First-principles data

Task: estimate the transition-state theory on optB88-vdW//r2SCAN+rVV10 result for the reaction [C6H5S]* + HfCp(NMe2)3 → NMe2* + [C6H5S]Hf(C5H5)(NMe2)2 (HfCp(NMe2)3 = (cyclopentadienyl)tris(dimethylamido)hafnium) at a full inhibitor layer of benzenethiol (bound by PhSH → C6H5S* + ½ H2; 5.4 per nm²), less one molecule per cell, on bare (111) face of copper (1.48 nm² supercell, gas pressure 10 Pa) (remark: not checked against measurements; a higher saddle may lie on the way; a surface atom is drawn up, over an unknown barrier; an inhibitor lifts off the surface, over an unknown barrier; from a constrained structure, not a true saddle; the separated products may be too high; with estimated vibrations).
Answer: log10 of the site-normalised net rate (s⁻¹) at 150 °C, parallel reactions not considered -26.5, log10 of the site-normalised net rate (s⁻¹) at 250 °C, parallel reactions not considered -21.5 and log10 of the site-normalised net rate (s⁻¹) at 350 °C, parallel reactions not considered -17.7

Q: What does transition-state theory on HSE06-D3(BJ)//r2SCAN+rVV10 give for the reaction O-H* + Mo(NMe2)4 → O-Mo(NMe2)3* + HNMe2 (Mo(NMe2)4 = tetrakis(dimethylamido)molybdenum) at a full inhibitor layer of acetic acid (bound by AcOH + OH* → C2H3O2* + H2O; 3.4 per nm²), less one molecule per cell, on a-SiO₂ (4.1 OH/nm²) (1.45 nm² supercell, gas pressure 10 Pa) (remark: not checked against measurements; from a constrained structure, not a true saddle; one patch of a glass that a learned potential made; the slab has a lower form; with estimated vibrations)?
A: The log10 of the site-normalised net rate (s⁻¹) at 150 °C, parallel reactions not considered is -4.0, the log10 of the site-normalised net rate (s⁻¹) at 250 °C, parallel reactions not considered is -4.2 and the log10 of the site-normalised net rate (s⁻¹) at 350 °C, parallel reactions not considered is -4.3.

Q: What does transition-state theory on ωB97M-V//r2SCAN+rVV10 give for the reaction O-H* + HfCl4 → O-HfCl3* + HCl at a full inhibitor layer of iodoethane (bound by EtI → C2H5* + I*; 1.7 per nm²), less one molecule per cell, on amorphous HfO2 with 6.7 OH per nm² (1.19 nm² cell, gas at 10 Pa) (remark: not checked against measurements; one patch of a glass that a learned potential made; with estimated vibrations)?
A: The log10 of the site-normalised net rate (s⁻¹) at 150 °C, parallel reactions not considered is -6.7, the log10 of the site-normalised net rate (s⁻¹) at 250 °C, parallel reactions not considered is -2.9 and the log10 of the site-normalised net rate (s⁻¹) at 350 °C, parallel reactions not considered is -0.3.

Q: What does transition-state theory on rev-vdW-DF2//r2SCAN+rVV10 give for the reaction Ru(cymene)(chd) → C16H21Ru* + H* (by C-H scission; Ru(cymene)(chd) = (1,3-cyclohexadiene)(p-cymene)ruthenium) at a full inhibitor layer of aniline (bound by aniline → C6H6N* + ½ H2; 1.9 per nm²), less one molecule per cell, on bare (0001) face of ruthenium (1.57 nm² supercell, gas pressure 10 Pa) (remark: not checked against measurements; a higher saddle may lie on the way; assumes that the H is carried off; crowded by its periodic images; with estimated vibrations)?
A: The log10 of the site-normalised net rate (s⁻¹) at 150 °C, parallel reactions not considered is 4.2, the log10 of the site-normalised net rate (s⁻¹) at 250 °C, parallel reactions not considered is 4.1 and the log10 of the site-normalised net rate (s⁻¹) at 350 °C, parallel reactions not considered is 4.1.

Task: estimate the transition-state theory on optB88-vdW//r2SCAN+rVV10 result for the reaction O-H* + HfCl4 → O-HfCl3* + HCl at a full inhibitor layer of pyridine (bound by pyridine + H* → C5H6N*; 1.4 per nm²) on a-TiO₂ (4.1 OH/nm²) (1.46 nm² supercell, gas pressure 10 Pa) (remark: not checked against measurements; from a constrained structure, not a true saddle; includes a rearrangement of the surface; one patch of a glass that a learned potential made; the reference layer relaxed to a lower form; with estimated vibrations).
Answer: log10 of the site-normalised net rate (s⁻¹) at 150 °C, parallel reactions not considered 2.0, log10 of the site-normalised net rate (s⁻¹) at 250 °C, parallel reactions not considered 4.0 and log10 of the site-normalised net rate (s⁻¹) at 350 °C, parallel reactions not considered 4.1

Task: estimate the transition-state theory on r2SCAN+rVV10 result for the reaction Mo(CO)6 → Mo(CO)5* + CO at a full inhibitor layer of CF3COOH (bound by CF3COOH + NH2* → C2O2F3* + NH3; 3.4 per nm²) on amorphous Si3N4 with 4.3 NH2 and 4.3 NH per nm² (1.16 nm² cell, gas at 10 Pa) (remark: not checked against measurements; from a constrained structure, not a true saddle; its edge-sharing tetrahedra may be unusually reactive; one patch of a glass that a learned potential made; the slab has a lower form; with estimated vibrations).
Answer: log10 of the site-normalised net rate (s⁻¹) at 150 °C, parallel reactions not considered -15.6, log10 of the site-normalised net rate (s⁻¹) at 250 °C, parallel reactions not considered -12.7 and log10 of the site-normalised net rate (s⁻¹) at 350 °C, parallel reactions not considered -10.7

Q: What does transition-state theory on optB88-vdW//r2SCAN+rVV10 give for the reaction O-H* + WCl5 → O-WCl4* + HCl at a full inhibitor layer of acetic acid (bound by AcOH + OH* → C2H3O2* + H2O; 5.4 per nm²) on amorphous Al2O3 with 7.2 OH per nm² (1.11 nm² cell, gas at 10 Pa) (remark: not checked against measurements; a surface atom is drawn up, over an unknown barrier; an unconfirmed saddle; one patch of a glass that a learned potential made; other bonds change too; the reference layer relaxed to a lower form; the slab has a lower form; with estimated vibrations)?
A: The log10 of the site-normalised net rate (s⁻¹) at 250 °C, parallel reactions not considered is -15.1, the log10 of the site-normalised net rate (s⁻¹) at 400 °C, parallel reactions not considered is -11.9 and the log10 of the site-normalised net rate (s⁻¹) at 550 °C, parallel reactions not considered is -9.8.

Q: What does transition-state theory on r2SCAN+rVV10 give for the reaction Mo(PhEt)2 → C16H19Mo* + H* (by C-H scission; Mo(PhEt)2 = bis(ethylbenzene)molybdenum) at a full inhibitor layer of pyridine (bound by pyridine → C5H4N* + ½ H2; 4.6 per nm²), less one molecule per cell, on bare (110) face of molybdenum (1.54 nm² supercell, gas pressure 10 Pa) (remark: not checked against measurements; a spectator ligand has slipped on or left its metal; a structure isn't fully relaxed; assumes that the H is carried off; with estimated vibrations)?
A: The log10 of the site-normalised net rate (s⁻¹) at 150 °C, parallel reactions not considered is -13.0, the log10 of the site-normalised net rate (s⁻¹) at 250 °C, parallel reactions not considered is -10.9 and the log10 of the site-normalised net rate (s⁻¹) at 350 °C, parallel reactions not considered is -9.5.

Q: What does transition-state theory on r2SCAN+rVV10 give for the reaction N-H* + MoCl5 → N-MoCl4* + HCl at a full inhibitor layer of (dimethylamino)trimethylsilane (bound by SiMe3(NMe2) + H* → SiC3H9* + C2H7N; 2.5 per nm²) on amorphous Si₂N₂O slab bearing NH₂ (1.7 nm⁻²), OH (3.4 nm⁻²) and NH (3.4 nm⁻²) (1.18 nm² supercell, gas pressure 10 Pa) (remark: not checked against measurements; its edge-sharing tetrahedra may be unusually reactive; one patch of a glass that a learned potential made; the slab has a lower form; with estimated vibrations)?
A: The log10 of the site-normalised net rate (s⁻¹) at 250 °C, parallel reactions not considered is -3.3, the log10 of the site-normalised net rate (s⁻¹) at 400 °C, parallel reactions not considered is -3.2 and the log10 of the site-normalised net rate (s⁻¹) at 550 °C, parallel reactions not considered is -3.2.

Task: estimate the transition-state theory on HSE06-D3(BJ)//r2SCAN+rVV10 result for the reaction O-H* + Hf(NMe2)4 → O-Hf(NMe2)3* + HNMe2 (Hf(NMe2)4 = tetrakis(dimethylamido)hafnium) at a full inhibitor layer of aniline (bound by aniline + OH* → C6H6N* + H2O; 3.6 per nm²) on wurtzite CoO(0001) with 5.7 bridging OH per nm² (a model of cobalt's native oxide) (1.40 nm² cell, gas at 10 Pa) (remark: not checked against measurements; a product has no bond to the surface, and might desorb; a surface atom is drawn up, over an unknown barrier; with estimated vibrations).
Answer: log10 of the site-normalised net rate (s⁻¹) at 150 °C, parallel reactions not considered -15.4, log10 of the site-normalised net rate (s⁻¹) at 250 °C, parallel reactions not considered -13.9 and log10 of the site-normalised net rate (s⁻¹) at 350 °C, parallel reactions not considered -12.9

Q: What does transition-state theory on HSE06-D3(BJ)//r2SCAN+rVV10 give for the reaction Ge-H* + aniline → Ge-NHPh* + H2 on Si0.5Ge0.5(100), with OH on each dimer's Si and H on its Ge, on alternate sides of the row (1.22 nm² cell, gas at 10 Pa) (remark: r2SCAN+rVV10 missed its lab check on sticking probabilities; one random arrangement of the alloy; with estimated vibrations)?
A: The log10 of the site-normalised net rate (s⁻¹) at 150 °C, parallel reactions not considered is -12.7, the log10 of the site-normalised net rate (s⁻¹) at 250 °C, parallel reactions not considered is -10.6, the log10 of the site-normalised net rate (s⁻¹) at 350 °C, parallel reactions not considered is -9.1 and the log10 of the site-normalised net rate (s⁻¹) at 450 °C, parallel reactions not considered is -8.0.

Q: What does transition-state theory on rev-vdW-DF2//r2SCAN+rVV10 give for the reaction OH* + aniline → NHPh* + H2O on Cu2O(100) with 5.6 bridging OH per nm² (a model of copper's native oxide) (1.43 nm² cell, gas at 10 Pa) (remark: this method missed its lab check on sticking probabilities)?
A: The log10 of the site-normalised net rate (s⁻¹) at 150 °C, parallel reactions not considered is 0.7, the log10 of the site-normalised net rate (s⁻¹) at 250 °C, parallel reactions not considered is 0.3, the log10 of the site-normalised net rate (s⁻¹) at 350 °C, parallel reactions not considered is 0.2 and the log10 of the site-normalised net rate (s⁻¹) at 450 °C, parallel reactions not considered is 0.0.

Task: estimate the transition-state theory on rev-vdW-DF2//r2SCAN+rVV10 result for the reaction O-H* + SiMe3(NMe2) → O-SiMe3* + HNMe2 (SiMe3(NMe2) = (dimethylamino)trimethylsilane) on amorphous InGaZnO4 with 6.9 OH per nm² (1.16 nm² cell, gas at 10 Pa) (remark: this method missed its lab check on sticking probabilities; one patch of a glass that a learned potential made; the slab has a lower form).
Answer: log10 of the site-normalised net rate (s⁻¹) at 150 °C, parallel reactions not considered -0.8, log10 of the site-normalised net rate (s⁻¹) at 250 °C, parallel reactions not considered -1.2, log10 of the site-normalised net rate (s⁻¹) at 350 °C, parallel reactions not considered -1.4 and log10 of the site-normalised net rate (s⁻¹) at 450 °C, parallel reactions not considered -1.5

Task: estimate the transition-state theory on HSE06-D3(BJ)//r2SCAN+rVV10 result for the reaction O-H* + MoCl5 → O-MoCl4* + HCl on SiC (4H polytype, (0001) surface, one OH bound to each top Si) (0.98 nm² supercell, gas pressure 10 Pa) (remark: r2SCAN+rVV10 missed its lab check on sticking probabilities; a higher saddle may lie on the way; on the hexagonally stacked one of this polytype's two terraces).
Answer: log10 of the site-normalised net rate (s⁻¹) at 150 °C, parallel reactions not considered -2.9, log10 of the site-normalised net rate (s⁻¹) at 250 °C, parallel reactions not considered -2.8, log10 of the site-normalised net rate (s⁻¹) at 350 °C, parallel reactions not considered -2.7 and log10 of the site-normalised net rate (s⁻¹) at 450 °C, parallel reactions not considered -2.6

Q: What does transition-state theory on r2SCAN+rVV10 give for the reaction Ru(tmm)(CO)3 → C7H5O3Ru* + H* (by C-H scission; Ru(tmm)(CO)3 = tricarbonyl(trimethylenemethane)ruthenium) at a full inhibitor layer of bis(dimethylamino)dimethylsilane (bound by SiMe2(NMe2)2 → SiC6H17N2* + ½ H2; 0.7 per nm²) on bare (0001) face of cobalt (1.47 nm² supercell, gas pressure 10 Pa) (remark: not checked against measurements; assumes that the H is carried off; with estimated vibrations)?
A: The log10 of the site-normalised net rate (s⁻¹) at 150 °C, parallel reactions not considered is 4.2, the log10 of the site-normalised net rate (s⁻¹) at 250 °C, parallel reactions not considered is 4.2 and the log10 of the site-normalised net rate (s⁻¹) at 350 °C, parallel reactions not considered is 4.1.

Task: estimate the transition-state theory on r2SCAN+rVV10 result for the reaction [C2H3O2]* + Hf(NMe2)4 → NMe2* + [C2H3O2]Hf(NMe2)3 (Hf(NMe2)4 = tetrakis(dimethylamido)hafnium) at a full inhibitor layer of acetic acid (bound by AcOH + OH* → C2H3O2* + H2O; 3.4 per nm²), less one molecule per cell, on amorphous WO3 with 4.1 OH per nm² (a model of tungsten's native oxide) (1.46 nm² cell, gas at 10 Pa) (remark: not checked against measurements; from a constrained structure, not a true saddle; may be too low, as electrons probably enter the slab's coarsely sampled conduction band; one patch of a glass that a learned potential made; with estimated vibrations).
Answer: log10 of the site-normalised net rate (s⁻¹) at 150 °C, parallel reactions not considered -6.9, log10 of the site-normalised net rate (s⁻¹) at 250 °C, parallel reactions not considered -6.5 and log10 of the site-normalised net rate (s⁻¹) at 350 °C, parallel reactions not considered -6.3